Simulation summary

GaN6Sc2Y3 [P3m1] ((11-20)-plane biaxial strain: -1.6%) was studied in PBEsol, where its lattice strain perpendicular to the (11-20) planes equals 1.137 %.
Within PBEsol, ordered TiSi0.5Ge0.5 [P-6m2] ((11-20)-plane biaxial strain: +1%) is found to have a lattice strain perpendicular to the (11-20) planes of -1.704 %.
Within PBE, alpha-caesium antimony chloride [P321] ((11-20)-plane biaxial strain: -0.75%) is found to have a lattice strain perpendicular to the (11-20) planes of 0.665 %.
Within PBE+D3(BJ), SbSe4V [P-6m2] ((11-20)-plane biaxial strain: +3%) is found to have a lattice strain perpendicular to the (11-20) planes of -1.241 %.
C3NbSi2 [P3m1] ((11-20)-plane biaxial strain: -1.2%) was studied in r2SCAN, where its lattice strain perpendicular to the (11-20) planes equals 0.636 %.
Ta3SnS6 [P63/mcm] (-2.4% biaxial strain in the (11-20) plane) was studied in PBEsol, where its lattice strain perpendicular to the (11-20) planes equals 1.033 %.
Within r2SCAN, NaScF4 [P-6] (+1% biaxial strain in the (11-20) plane) is found to have a lattice strain perpendicular to the (11-20) planes of -1.011 %.
Within PBE, ordered Ga0.5Al0.5N [P3m1] ((11-20)-plane biaxial strain: -0.8%) is found to have a lattice strain perpendicular to the (11-20) planes of 0.502 %.
Within r2SCAN, PbS2V [P6_3/mmc] ((11-20)-plane biaxial strain: -3%) is found to have a lattice strain perpendicular to the (11-20) planes of 1.605 %.
dihafnium sulfide [P6_3/mmc] ((11-20)-plane biaxial strain: -0.5%) was studied in PBE, where its lattice strain perpendicular to the (11-20) planes equals 0.465 %.
Within PBEsol, ε-triiron nitride ((11-20)-plane biaxial strain: +1%) is found to have a lattice strain perpendicular to the (11-20) planes of -0.934 %.
HfO3Zn [R3c] ((11-20)-plane biaxial strain: +2%) was studied in PBE, where its lattice strain perpendicular to the (11-20) planes equals -1.434 %.
Cr2Te3 [R-3] (-0.5% biaxial strain in the (11-20) plane) was studied in PBEsol, where its lattice strain perpendicular to the (11-20) planes equals 0.355 %.
Within PBEsol, ordered CdS0.5Se0.5 [P3m1] ((11-20)-plane biaxial strain: +3%) is found to have a lattice strain perpendicular to the (11-20) planes of -3.096 %.
Ta2Al3C4 [P63/mmc] (-1% biaxial strain in the (11-20) plane) was studied in r2SCAN, where its lattice strain perpendicular to the (11-20) planes equals 0.685 %.
C4Cs4CuRh [P-3m1] ((11-20)-plane biaxial strain: +1.5%) was studied in PBEsol, where its lattice strain perpendicular to the (11-20) planes equals -1.071 %.
iridium ditelluride [P-3m1] ((11-20)-plane biaxial strain: +0.75%) was studied in r2SCAN+D3(BJ), where its lattice strain perpendicular to the (11-20) planes equals -0.599 %.
B2NP [P3m1] ((11-20)-plane biaxial strain: +2%) was studied in PBE, where its lattice strain perpendicular to the (11-20) planes equals -0.685 %.
Within PBEsol, Mg3Zn5O8 [P3m1] (+1% biaxial strain in the (11-20) plane) is found to have a lattice strain perpendicular to the (11-20) planes of -1.049 %.
Sn3SiGe4 [P3m1] (-2.4% biaxial strain in the (11-20) plane) was studied in PBEsol, where its lattice strain perpendicular to the (11-20) planes equals 1.843 %.
AsGa2InN2 [P3m1] ((11-20)-plane biaxial strain: -1%) was studied in PBEsol, where its lattice strain perpendicular to the (11-20) planes equals 0.828 %.
hcp copper [P6_3/mmc] ((11-20)-plane biaxial strain: -1.2%) was studied in PBEsol, where its lattice strain perpendicular to the (11-20) planes equals 1.235 %.
Within PBE+D3(BJ), Sn2S3Se [P3m1] (+1.5% biaxial strain in the (11-20) plane) is found to have a lattice strain perpendicular to the (11-20) planes of -0.518 %.
HfMo2N6Zr3 [P-3m1] ((11-20)-plane biaxial strain: -0.5%) was studied in PBEsol, where its lattice strain perpendicular to the (11-20) planes equals 0.398 %.